Simulation summary

At the SevenNet-l3i5 (machine-learned potential) level, hexagonal LaSc3 [P-6m2] shows a bulk modulus of 39 GPa.

At the r2SCAN meta-GGA level, hexagonal ScRh3B2 [P6/mmm] shows a density of 8.276 g/cm³, a mean distance to the nearest neighbour of 2.313 Å, a lattice constant a of 5.344 Å, a lattice constant c of 3.044 Å and a mean distance from the Sc site to its 20 nearest neighbours of 3.075 Å.

At the DFT (PBEsol) level, trigonal CaAg2Te2 [P-3m1] (remark: doubtful) shows a static dielectric constant of 15.6.

According to PET-MAD-S 1.6 (machine-learned potential), rhombohedral B2Ga2Al3As7 [R3m] has a formation energy of -0.25 eV/atom.

According to MN12-L, SrCa2AuN [P4/mmm] has a density of states within about 0.2 eV of the Fermi level of 0.538 states/eV per atom.

At the r2SCAN meta-GGA level, tetragonal Sc2Au2CuAg [I4/mmm] shows a lattice constant a of 4.929 Å, a lattice constant c of 17.32 Å, a density of 10.34 g/cm³ and a mean distance to the nearest neighbour of 2.834 Å.

According to DFT-LDA, Cs2AsF5 [I4mm] has an elastic constant C33 of 35.09 GPa, an elastic constant C44 of 8.26 GPa, a Poisson's ratio (Hill average) of 0.343, a longitudinal speed of sound in a polycrystal of 2.724 km/s, a transverse speed of sound in a polycrystal of 1.333 km/s and an elastic Debye temperature of 163.2 K.

At the PET-OMAD-S (machine-learned potential) level, tetragonal ordered InAs0.4Sb0.6 [I-4m2] shows a formation energy of -0.11 eV/atom.

At the PET-OMAD-S (machine-learned potential) level, trigonal ordered HgS0.25Se0.75 [P3m1] (remark: without LO-TO splitting) shows a highest zone-center phonon frequency of 246 cm-1.

According to HSE06 hybrid DFT, monoclinic Na2LaScSeS3 [Pm] has a calculated band gap of 2.84 eV.

According to SevenNet-l3i5 (machine-learned potential), tetragonal Ta5W [P4/mmm] (remark: without LO-TO splitting) has a highest zone-center phonon frequency of 170 cm-1.

According to B1WC, monoclinic Hg3Zn3Se4Te2 [Cm] (at a pressure of 0.5 GPa) has a calculated band gap of 0.70 eV.